DFT results

With DFT (r2SCAN), we obtain for an Al_{Mo}⁰ center (site 3 of 3) in trigonal Al2Mo3NbC2 (P3m1, No. 156) (32-atom cell) a mean outward shift of the defect site's first shell of neighbours of -0.036 Å and a largest shift of a host atom of 0.078 Å. With DFT (r2SCAN), we obtain for a neutral Hf vacancy in Ba2SrHf2O7 (I4/mmm) (24-atom cell) a mean outward shift of the defect site's first shell of neighbours of 0.088 Å and a largest shift of a host atom of 0.277 Å. With DFT (r2SCAN), we obtain for a neutral Mg vacancy (14-fold site) in Mg4Rh2AuCu (R-3m) (32-atom cell) a mean outward shift of the defect site's first shell of neighbours of -0.056 Å and a largest shift of a host atom of 0.123 Å. Calculations on a V_{In}⁰ center (4-fold site) in monoclinic In4CdMgO8 (C2/m, No. 12) (28-atom cell) with DFT (r2SCAN) yield a mean outward shift of the defect site's first shell of neighbours of 0.185 Å and a largest shift of a host atom of 0.228 Å. Calculations on a P_{As}⁰ center (site 1 of 3) in orthorhombic Ga8PAs7 (Fmm2, No. 42) (32-atom cell) with DFT (r2SCAN) yield a mean outward shift of the defect site's first shell of neighbours of -0.062 Å and a largest shift of a host atom of 0.066 Å. Calculations on a neutral La vacancy (next to 6 Te) in La4PoTe3 (Pm-3m) (32-atom cell) with DFT (r2SCAN) yield a mean outward shift of the defect site's first shell of neighbours of -0.035 Å and a largest shift of a host atom of 0.035 Å. With DFT (r2SCAN), we obtain for a Ni_{Sb}⁰ center in trigonal NiTi3Zr3Sb2 (P31m, No. 157) (27-atom cell) a mean outward shift of the defect site's first shell of neighbours of -0.108 Å and a largest shift of a host atom of 0.180 Å. With hybrid DFT (HSE06), we obtain for a neutral Ga-on-Al antisite in Ga3Al2N2P3 (I-4m2) (50-atom cell) a mean outward shift of the defect site's first shell of neighbours of 0.057 Å and a largest shift of a host atom of 0.057 Å. With DFT (r2SCAN), we obtain for a V_{O}⁰ center in tetragonal Bi2YbO4Br (P4/mmm, No. 123) (32-atom cell) a mean outward shift of the defect site's first shell of neighbours of 0.187 Å and a largest shift of a host atom of 0.234 Å. With r2SCAN+rVV10, we obtain for a neutral Mo-on-W antisite in WMo2Se2Te4 (P-6m2) (36-atom cell) a mean outward shift of the defect site's first shell of neighbours of 0.004 Å and a largest shift of a host atom of 0.009 Å. With DFT (r2SCAN), we obtain for a Ni_{Al}⁰ center (site 1 of 6) in monoclinic Al6Ni3NbTa2 (Cm, No. 8) (36-atom cell) (remark: doubtful: the result may have an error that comes from the set-up or the analysis) a mean outward shift of the defect site's first shell of neighbours of -0.142 Å. Calculations on a Pt_{Al}⁰ center in tetragonal AlPt5Si (P4/mmm, No. 123) (28-atom cell) with DFT (r2SCAN) yield a mean outward shift of the defect site's first shell of neighbours of 0.021 Å and a largest shift of a host atom of 0.101 Å. With DFT (r2SCAN), we obtain for a V_{Au}⁰ center in monoclinic Au2K3CsSb2 (Pm, No. 6) (32-atom cell) a mean outward shift of the defect site's first shell of neighbours of -0.037 Å and a largest shift of a host atom of 0.155 Å. With DFT (r2SCAN), we obtain for a V_{Pt}⁰ center in orthorhombic Ni7PdPtFe3 (Pmm2, No. 25) (48-atom cell) a mean outward shift of the defect site's first shell of neighbours of -0.070 Å and a largest shift of a host atom of 0.126 Å. Calculations on a neutral Sn vacancy (site 2 of 3) in AgIn6Au5Sn3 (P1) (30-atom cell) with DFT (r2SCAN) yield a mean outward shift of the defect site's first shell of neighbours of 0.091 Å and a largest shift of a host atom of 0.251 Å. With DFT (r2SCAN), we obtain for a neutral Ag-on-Se antisite in Ba2Ag2SeTeF2 (P4mm) (32-atom cell) a mean outward shift of the defect site's first shell of neighbours of 0.031 Å and a largest shift of a host atom of 0.067 Å. Calculations on a neutral O vacancy in La2Y2Sn2O (I4/mmm) (35-atom cell) with DFT (r2SCAN) yield a mean outward shift of the defect site's first shell of neighbours of 0.062 Å and a largest shift of a host atom of 0.062 Å. Calculations on a V_{O}⁰ center in orthorhombic La2OS2 (Ibam, No. 72) (30-atom cell) with DFT (r2SCAN) yield a mean outward shift of the defect site's first shell of neighbours of 0.113 Å and a largest shift of a host atom of 0.290 Å. With DFT (r2SCAN), we obtain for a neutral Cu vacancy in Zr2CuAs4 (P-4m2) (28-atom cell) a mean outward shift of the defect site's first shell of neighbours of -0.054 Å and a largest shift of a host atom of 0.064 Å. With DFT (r2SCAN), we obtain for a neutral In vacancy (site 8 of 8) in In8P3Sb5 (R3m) (48-atom cell) a mean outward shift of the defect site's first shell of neighbours of -0.684 Å and a largest shift of a host atom of 2.484 Å. Calculations on a Se_{Te}⁰ center (site 2 of 4) in monoclinic ZnHg6Se3Te4 (Cm, No. 8) (42-atom cell) with DFT (r2SCAN) yield a mean outward shift of the defect site's first shell of neighbours of -0.124 Å and a largest shift of a host atom of 0.173 Å. With DFT (r2SCAN), we obtain for a V_{Rh}⁰ center in tetragonal In5RhSc (P4/mmm, No. 123) (28-atom cell) a mean outward shift of the defect site's first shell of neighbours of -0.066 Å and a largest shift of a host atom of 0.067 Å. Calculations on a V_{Ti}⁰ center in trigonal Ti3HfC2 (P-3m1, No. 164) (36-atom cell) with DFT (r2SCAN) yield a mean outward shift of the defect site's first shell of neighbours of 0.132 Å and a largest shift of a host atom of 0.139 Å. Calculations on a v_{Pd}⁰ center (site 1 of 4) in tetragonal BiPd9V2 (P4/mmm, No. 123) (24-atom cell) with DFT (r2SCAN) yield a mean outward shift of the defect site's first shell of neighbours of -0.018 Å and a largest shift of a host atom of 0.039 Å. With r2SCAN+D3(BJ), we obtain for a v_{Pt}⁰ center (site 1 of 3) in triclinic Pt3V2Se5Te5 (P1, No. 1) (30-atom cell) a mean outward shift of the defect site's first shell of neighbours of -0.054 Å and a largest shift of a host atom of 0.423 Å. Calculations on a Mn_{Ni}⁰ center in orthorhombic NiMn2 (Pnma, No. 62) (24-atom cell) with DFT-PBEsol (remark: doubtful) yield a mean outward shift of the defect site's first shell of neighbours of -0.003 Å and a largest shift of a host atom of 0.032 Å. With DFT (r2SCAN), we obtain for a V_{As}⁰ center in rhombohedral ZnYAsO (R-3m, No. 166) (32-atom cell) a mean outward shift of the defect site's first shell of neighbours of -0.271 Å and a largest shift of a host atom of 0.295 Å. With DFT-PBEsol, we obtain for a V_{Fe}⁰ center in tetragonal Ni4Co2FeMn (P4mm, No. 99) (32-atom cell) a mean outward shift of the defect site's first shell of neighbours of -0.035 Å and a largest shift of a host atom of 0.053 Å. With DFT (r2SCAN), we obtain for a neutral Zn vacancy in Sc3Zn2Ga (P-3m1) (36-atom cell) a mean outward shift of the defect site's first shell of neighbours of -0.030 Å and a largest shift of a host atom of 0.114 Å. Calculations on a V_{Cl}⁰ center (site 1 of 3) in monoclinic ZnTlCl3 (Cc, No. 9) (30-atom cell) with DFT (r2SCAN) yield a mean outward shift of the defect site's first shell of neighbours of -0.394 Å and a largest shift of a host atom of 1.206 Å. Calculations on a V_{Pt}⁰ center (4-fold site) in tetragonal AlPt2CaSi (P4/nmm, No. 129) (30-atom cell) with DFT (r2SCAN) yield a mean outward shift of the defect site's first shell of neighbours of -0.060 Å and a largest shift of a host atom of 0.091 Å. With DFT (r2SCAN), we obtain for a V_{O}⁰ center in trigonal BiPtRaO6 (P312, No. 149) (27-atom cell) a mean outward shift of the defect site's first shell of neighbours of 0.152 Å and a largest shift of a host atom of 0.517 Å.